Calculations on WTa₂O₇ (C2/c, #15) with r²SCAN+rVV10 yield a density of 9.32 g/cm3, an E_hull (compound itself excluded from the hull) of 86 meV per atom, a cohesive energy of the solid of 7.25 eV per atom and a DOS(EF) of 0.08 per eV per atom. Calculations on CsMn2SbBr2 (Pnma) with DFT-r2SCAN yield a density of 4.11 g/cm3, an E_hull (compound itself excluded from the hull) of 91 meV per atom and a cohesive energy of the solid of 3.07 eV per atom. Calculations on Bi4Se5 (P-3m1) with r²SCAN+rVV10 yield a density of 7.69 g/cm3, an E_hull (compound itself excluded from the hull) of 3 meV per atom, a cohesive energy of the solid of 3.04 eV per atom and a DOS(EF) of 0.03 per eV per atom. Calculations on SnIn₂O₅ (P1̄, #2) (no spin) with r²SCAN+rVV10 yield a density of 7.12 g/cm3 and a cohesive energy of the solid of 4.66 eV per atom. Calculations on Cu₂TaSrAs₃ (Cmce, #64) with DFT-r2SCAN yield a density of 6.53 g/cm3, an E_hull (compound itself excluded from the hull) of 89 meV per atom, a cohesive energy of the solid of 4.28 eV per atom and a DOS(EF) of 0.20 per eV per atom. Calculations on SnBi₂S₅ (C2/m, #12) with r²SCAN+rVV10 yield a density of 5.85 g/cm3, an E_hull (compound itself excluded from the hull) of 26 meV per atom and a cohesive energy of the solid of 3.45 eV per atom. Calculations on LaBaSbO₅ (P2₁, #4) with DFT-r2SCAN yield a density of 6.51 g/cm3, an E_hull (compound itself excluded from the hull) of 18 meV per atom and a cohesive energy of the solid of 5.59 eV per atom. With r²SCAN+rVV10, we obtain for SrC₃ (Immm, #71) a density of 3.73 g/cm3, an E_hull (compound itself excluded from the hull) of 200 meV per atom, a cohesive energy of the solid of 6.20 eV per atom and a DOS(EF) of 0.20 per eV per atom. With DFT-r2SCAN, we obtain for Fe₂CdTe₄ (I4̄2m, #121) a density of 5.58 g/cm3, an E_hull (compound itself excluded from the hull) of 95 meV per atom and a cohesive energy of the solid of 2.93 eV per atom. With DFT-r2SCAN, we obtain for Be₃₇Si₅P₂₆ (C222, #21) a density of 2.28 g/cm3, an E_hull (compound itself excluded from the hull) of 45 meV per atom and a cohesive energy of the solid of 3.99 eV per atom. Calculations on AlInSi₂S₆ (R3, #146) with DFT-r2SCAN yield a density of 3.02 g/cm3, an E_hull (compound itself excluded from the hull) of 47 meV per atom and a cohesive energy of the solid of 4.12 eV per atom. With DFT-r2SCAN, we obtain for BaO₂F (Cmme, #67) a density of 4.89 g/cm3, an E_hull (compound itself excluded from the hull) of 39 meV per atom and a cohesive energy of the solid of 4.47 eV per atom.